Calculations on the (11-20) surface of Zn2SSe (space group P3m1) (3.9 Å film) with PET-OMAD-S (machine-learned potential) yield a surface energy of 0.34 J/m2.

Calculations on zirconium monogermanide (101̄0) (space group P6₃/mmc) (6.6 Å thick film) with DFT-PBEsol (remark: doubtful: it includes the strain energy of another functional's geometry) yield a surface energy of 1.33 J/m2.

Calculations on the (110) surface of LiAg2Cd (space group Fm-3m) (9.1 Å film) with DFT-PBE (remark: doubtful: it includes the strain energy of another functional's geometry) yield a surface energy of 0.68 J/m2.

Calculations on zincblende aluminum nitride (110) (12.4 Å thick film) with LAK (remark: doubtful: it includes the strain energy of another functional's geometry) yield a surface energy of 2.48 J/m2.

With rVV10, we obtain for ordered Mg₀.₅Hg₀.₅Te (112̄0) (space group R3m) (9.2 Å thick film) (remark: doubtful: it includes the strain energy of another functional's geometry) a surface energy of 0.35 J/m2.

With DFT-PBE, we obtain for sodium tetrasulfide (110) (space group I4̄2d) (3.4 Å thick film) a surface energy of 0.20 J/m2.

Calculations on Hf₄CP₄ (100) (space group I4/mmm) (6.8 Å thick film) with DFT-PBE (remark: doubtful: it includes the strain energy of another functional's geometry) yield a surface energy of 0.87 J/m2.

Calculations on the (110) surface of cristobalite-like GeSe2 (space group I-42d) (14.3 Å film) with PET-OMat-S (machine-learned potential) yield a surface energy of 0.39 J/m2.

With DFT (LDA), we obtain for β-silver telluride (010) (space group P2₁/c) (6.6 Å thick film) (remark: doubtful: it includes the strain energy of another functional's geometry) a surface energy of 0.42 J/m2.

Calculations on the (110) surface of TiTaC2 (space group P4/mmm) (8.8 Å film) with DFT (LDA) (remark: doubtful: it includes the strain energy of another functional's geometry) yield a surface energy of 1.95 J/m2.

With DFT-PBE, we obtain for α-molybdenum disilicide (110) (space group I4/mmm) (9.0 Å thick film) (remark: doubtful: it includes the strain energy of another functional's geometry) a surface energy of 2.15 J/m2.

With DFT-PBE, we obtain for indium bismuthide (110) (space group F4̄3m) (14.5 Å thick film) a surface energy of 0.26 J/m2.

Calculations on GeSi₄C (010) (space group Imm2) (7.2 Å thick film) with DFT (LDA) (remark: doubtful: it includes the strain energy of another functional's geometry) yield a surface energy of 1.33 J/m2.

Calculations on La₂SSe₂ (112̄0) (space group P6̄m2) (4.6 Å thick film) with PET-MAD-S 1.6 (machine-learned potential) yield a surface energy of 0.51 J/m2.

With DFT-PBE, we obtain for alpha-cristobalite-like carbon dioxide (001) (12.7 Å thick film) a surface energy of -0.73 J/m2.

With EAM (force field), we obtain for WPtPd (100) (space group Imm2) (4.1 Å thick film) a surface energy of 2.39 J/m2.

Calculations on the (100) surface of RuCoSi2 (space group P21) (9.1 Å film) with PET-OMat-S (machine-learned potential) yield a surface energy of 2.41 J/m2.

Calculations on Al₂NP (112̄0) (space group P3m1) (3.5 Å thick film) with DFT (LDA) yield a surface energy of 0.58 J/m2.

In the lab, HfC (phase not stated) shows a mean surface energy of 1.825 J/m² (1773 K, multiphase equilibrium). Calculations on NaCl-type hafnium carbide (001) (11.5 Å thick film) with rev-vdW-DF2 (remark: doubtful: it includes the strain energy of another functional's geometry) yield a surface energy of 2.09 J/m2.

Calculations on the (100) surface of γ-TiCu (space group P4/nmm) (9.4 Å film) with SCAN (remark: doubtful: it includes the strain energy of another functional's geometry) yield a surface energy of 2.29 J/m2.

Calculations on Ba₃In₂O₆ (101) (space group I4/mmm) (12.3 Å thick film) with SevenNet-0+D3(BJ) (machine-learned potential) yield a surface energy of 0.82 J/m2.

With r2SCAN+rVV10, we obtain for the (11-20) surface of RbPb2AsBr2 (space group P-6m2) (4.3 Å film) a surface energy of 0.31 J/m2.

With AM05, we obtain for ordered HgS₀.₅Te₀.₅ (112̄0) (space group R3m) (6.6 Å thick film) a surface energy of 0.21 J/m2.

With DFT-PBE, we obtain for Nb₃CN₂ (112̄0) (space group P6̄m2) (9.0 Å thick film) a surface energy of 2.71 J/m2.

With MACE-MPA-0 (machine-learned potential), we obtain for Nb₃VN₄ (112̄0) (space group P6̄m2) (7.3 Å thick film) a surface energy of 2.10 J/m2.

With vdW-DF2, we obtain for the (11-20) surface of La3ScGe3 (space group P-6m2) (11.7 Å film) (remark: doubtful: it includes the strain energy of another functional's geometry) a surface energy of 0.98 J/m2.

In experiments on Ta (bcc, Im-3m), the mean surface energy is 2.8 J/m². Calculations on tantalum (110) (space group Im3̄m) (9.4 Å thick film) with DFT-PBE yield a surface energy of 2.35 J/m2.

With SevenNet-l3i5 (machine-learned potential), we obtain for TiVO₄ (010) (space group Cmmm) (9.9 Å thick film) a surface energy of 0.54 J/m2.

Calculations on the (100) surface of TiIrO4 (space group Cmmm) (6.4 Å film) with DFT (LDA) (remark: doubtful: it includes the strain energy of another functional's geometry) yield a surface energy of 1.54 J/m2.

With DFT (r2SCAN), we obtain for CsGaS₂-mC16 (001) (8.3 Å thick film) a surface energy of 0.44 J/m2.

With RPBE, we obtain for IrPdGe (100) (space group P4/nmm) (3.8 Å thick film) (remark: doubtful: it includes the strain energy of another functional's geometry) a surface energy of 1.36 J/m2.

With DFT-PBEsol, we obtain for KCNS (010) (space group Pbcm) (16.4 Å thick film) a surface energy of 0.18 J/m2.